Computed values

G-La2Si2O7 (P21/c) by HSE06 hybrid DFT -> calculated electronic band gap 6.9 eV
uranyl molybdate (P21/c) by r2SCAN+rVV10 -> calculated electronic band gap 2.5 eV
Ag2HgSnTeSe3 (Cm) by HSE06 hybrid DFT -> calculated electronic band gap 0.3 eV
Ga2BiP (I-42d) by HSE06 with spin-orbit coupling -> calculated electronic band gap 0.3 eV
Ca15Bi32SnO64 (C2/m) by HSE06 hybrid DFT -> calculated electronic band gap 1.4 eV
tetragonal Heusler Rh2FeSn by r2SCAN meta-GGA -> calculated electronic band gap 0.0 eV
AgCd8In15Br32 (Cm) by HSEsol -> calculated electronic band gap 2.5 eV
Sr4Sn11IrO16 (P1) by HSE06 hybrid DFT -> calculated electronic band gap 1.9 eV
rubidium iron tetrafluoride (P4/mmm) by r2SCAN+U -> calculated electronic band gap 3.6 eV
BaPbTi2O6 (Amm2) by HSE06 hybrid DFT -> calculated electronic band gap 3.2 eV
LaPdI (P-3m1) by HSE06 hybrid DFT -> calculated electronic band gap 0.8 eV
actinium sesquioxide (P-3m1) by DD-r2SCANH with spin-orbit coupling -> calculated electronic band gap 5.8 eV